Calculated properties

Within r²SCAN, RhCd₆O₈ (space group Fm3̄m) is found to have an electric field gradient (EFG) Vzz at cadmium nuclei of 5.51 ×10²¹ V/m², an asymmetry parameter η of the Cd EFG tensor of 0.48, an electric field gradient (EFG) Vzz at rhodium nuclei of -15.7 ×10²¹ V/m² and an asymmetry parameter η of the Rh EFG tensor of 0.00.

Within r²SCAN, cubic perovskite SrTaO3 (space group Pm-3m) is found to have a compression modulus of 201 GPa.

IrRh₂Mo (space group Ama2) was studied in r²SCAN, where its CIELAB lightness L* equals 85, its a* value equals 1, its CIELAB b* (+ yellow, − blue) equals -3 and its CIELAB chroma C* equals 3.

Within r²SCAN+rVV10, AuNaRbAs (space group P2₁/m) is found to have an arsenic 4p occupation number per atom of 4.4 and a VBM-referenced center of mass of the occupied As 4p partial DOS of -1.71 eV.

sillenite Bi₁₂O₂₀P was studied in r²SCAN, where its V/N equals 16.2 A^3/atom.

Within r²SCAN, GaZn₄Pd₃La₂ (space group P4̄m2) is found to have an imaginary part of the interband dielectric function at 3 eV of 8.2 and an imaginary part of the interband dielectric function at 5 eV of 5.3.

Within r²SCAN, GaPb₄Sb₃O₁₃ (space group R3m) is found to have an average Pb Bader charge of 1.39 e, an average Ga Bader charge of 2.05 e, an average Sb Bader charge of 3.09 e and an average O Bader charge of -1.30 e.

Within r²SCAN, Bi₂BaB₄O₁₀ (space group P2₁/c) is found to have a VB1–VB2 splitting of 0.00 eV.